Simulation summary

Task: estimate the detailed balance with unit sticking on rev-vdW-DF2 result for Ni(CO)4 adsorbed on the (010) surface of NiSi with mixed Ni/Si termination (lattice parameters b < a < c) (remark: this method missed its lab check on binding energies).
Answer: base-10 logarithm of the desorption rate constant in s⁻¹ at 200 °C 2.1, base-10 logarithm of the desorption rate constant in s⁻¹ at 300 °C 4.9 and base-10 logarithm of the desorption rate constant in s⁻¹ at 400 °C 6.9

Q: What does rev-vdW-DF2 give for the CH3CH2CH2CH3 adsorbate on the Si termination of TiSi(210) (axis convention b < c < a)?
A: The C–C bond length in the adsorbate is 1.53 angstrom.

Q: What does ωB97M-V/SMD//B3LYP-D4 with 12 explicit outer waters plus a DLPNO-CCSD(T) correction found without them give for the aqueous equilibrium [SbF3(OH)3]⁻ + HF ⇌ [SbF4(OH)2]⁻ + H2O (remark: not checked against measurements, and ωB97M-V/SMD's mean absolute error on binding constants is 1.8 log units)?
A: The log K at 25 °C is 1.7.

Task: estimate the PBE0-D3(BJ) result for the gas-phase reaction SiH3(NSi2H6) + NH3 → SiH2(NH2)(NSi2H6) + H2 (NSi2H6: disilylamido).
Answer: imaginary frequency of the transition state (absolute value) 1288 cm⁻¹, RTS(N-H) for bond breaking 1.195 angstrom, RTS(Si-H) for bond breaking 1.949 angstrom, H···H separation in the TS geometry for the nascent bond 1.164 angstrom and interatomic distance between silicon and nitrogen in the transition state, for the bond that forms 1.861 angstrom

Task: estimate the transition-state theory on ωB97M-V//r2SCAN+rVV10 result for the reaction NH3(g) → NH2* + H* (dissociative adsorption; NH2 goes to the Ga atom and H to the N atom) at two bonded surface atoms (bare Ga and bare N) on bare GaN(10-10) with an in-plane strain of +3.0% (surface cell area 1.40 nm²) (remark: r2SCAN+rVV10 missed its lab check on barriers).
Answer: log k (base 10, s⁻¹) referenced to the adsorbed state, T = 700 °C 9.3, log k (base 10, s⁻¹) referenced to the adsorbed state, T = 900 °C 10.0 and log k (base 10, s⁻¹) referenced to the adsorbed state, T = 1100 °C 10.5

Task: estimate the harmonic transition-state theory on optB88-vdW//rev-vdW-DF2 result for SiCl2N(C(CH3)(NCH3))(CH3)_ad → SiClN(C(CH3)(NCH3))(CH3)_ad + Cl_ad on CoSi2(111) (Si termination) (remark: the same calculation in rev-vdW-DF2 missed its lab check on barriers).
Answer: log10(kf/s⁻¹) at 200 °C 6.3, log10(kf/s⁻¹) at 300 °C 7.5, log10(kf/s⁻¹) at 400 °C 8.3 and log10 of the site-normalized backward rate constant in s⁻¹ at unit coverages, 300 °C 9.3

Task: estimate the r2SCAN molecular dynamics result for one impact of a neutral 6.8 eV Xe atom on pristine platinum (111) surface (θi = 30° from the normal, impact parameters b1 = 1.24 Å and b2 = 1.32 Å (both top-layer Pt), Ts = 0 K) (remark: not checked against measurements; one trajectory, not a mean).
Answer: residual broken-bond count in the slab 0.00

Q: What does scalar-relativistic CCSD(T) give for a single gas-phase pair of neutral V and Hf atoms (lowest electronic state found, relative to the separated-atom limit) (remark: not checked against measurements; lacks spin-orbit coupling, which matters here)?
A: The interaction potential at an internuclear distance of 1 Å is 123.4 eV, the interaction potential at an internuclear distance of 1.1 Å is 74.82 eV, the interaction potential at an internuclear distance of 1.2 Å is 44.75 eV, the interaction potential at an internuclear distance of 1.3 Å is 26.09 eV and the interaction potential at an internuclear distance of 1.4 Å is 14.59 eV.

Task: estimate the scalar-relativistic Hartree-Fock result for a single gas-phase pair of neutral Ne and Re atoms (head-on impact, CM-frame energies, lowest electronic state obtained) (remark: not checked against measurements; lacks spin-orbit coupling, which matters here).
Answer: minimum interatomic separation R_min in a collision at 1 eV 2.287 angstrom, minimum interatomic separation R_min in a collision at 3 eV 1.880 angstrom, minimum interatomic separation R_min in a collision at 10 eV 1.533 angstrom, minimum interatomic separation R_min in a collision at 30 eV 1.251 angstrom and minimum interatomic separation R_min in a collision at 100 eV 0.957 angstrom

Q: What does PBEsol on HSE06 geometries give for a H–F defect pair (H_i–F_i) in alpha-quartz silicon dioxide (charge +1, spin 1/2, about C1 symmetry, nucleus: Si with 4 O at 1.59 to 1.69 Å, 1.69 Å from the atom with the most spin) (remark: HSE06, which gave the structure, may spread the hole too far; the isotropic part lacks core polarization)?
A: The ²⁹Si a_iso is 18.7 MHz and the ²⁹Si anisotropic hyperfine parameter b (with A∥ = a + 2b) is -0.55 MHz.

Q: What does optB88-vdW//r2SCAN+rVV10 give for MoOF4 adsorbed on clean (110) surface of tungsten (1.13 nm² surface unit cell) (remark: not checked against measurements; the adsorbed molecule has a nearly broken bond)?
A: The adsorption energy for molecular (undissociated) adsorption, negative if favourable is -3.60 eV.

Q: What does PBE0-D3(BJ)//ωB97X-D3(BJ) give for the gas-phase dissociative ionization e⁻ + TiH → Ti + H⁺ + 2 e⁻ (remark: not checked against measurements; a ground state's spin is unsure)?
A: The minimum energy thermochemically required for the reaction at 0 K is 16.19 eV.

Task: estimate the r²SCAN result for the metal with the most spin at an O vacancy (charge +1) in amorphous In-Ga oxide (In:Ga = 1:2) (remark: not checked against measurements; a learned potential made the glass; this method's Ga and In couplings were 30 to 70% too small in two measured radicals; the isotropic part lacks core polarization; such forms are almost never the stable ones; some sites may ionize in a larger cell).
Answer: isotropic ⁶⁹Ga hyperfine coupling (highest of 19 sites where that is Ga) 3832 MHz and scatter (1σ) of the isotropic ⁶⁹Ga hyperfine coupling (over 19 sites where that is Ga) 781 MHz

Q: What does PBEsol ΔSCF on r2SCAN geometries give for a Si–Mg defect pair (Si_In–Mg_In) in c-indium sesquioxide (charge 0, on the In site with 6 O at 2.13 to 2.23 Å, atom: O with 1 Si at 1.66 Å and 2 In at 2.36 Å, 1.7 Å from the defect) (remark: such values missed their lab check)?
A: The O 1s core-level binding energy shift from the defect-free crystal is 0.15 eV.

Q: What does r²SCAN give for an O atom (bonded to 1 In, 2 Ga and 1 Zn; 3.18 Å from the defect) at an O vacancy holding one H (charge -1; as H on metal; the missing O was bonded to 2 In and 1 Zn; nearest metals In at 2.0 Å, In at 2.1 Å, Zn at 2.4 Å, Ga at 2.8 Å and Ga at 2.9 Å) in amorphous InGaZnO4 (remark: not checked against measurements; a learned potential made the glass; metals trap two of the electrons, and in HSE06 such forms are almost never as stable as charge +1; without the cell's charged background, about 0.2 eV higher per unit of positive charge; with the core hole its sign may differ)?
A: The initial-state chemical shift of the O 1s binding energy from its mean in the defect-free film is 0.00 eV and the defect-induced initial-state shift in the O 1s binding energy of the same atom is -0.26 eV.

Q: What does rev-vdW-DF2 give for NH3* on O-precovered Ru(0001), 11.8 O nm⁻² (1.02 nm² surface supercell)?
A: The nearest-neighbour N_ads–Ru_surf distance is 2.18 angstrom and the nitrogen–hydrogen bond length in the adsorbate is 1.03 angstrom.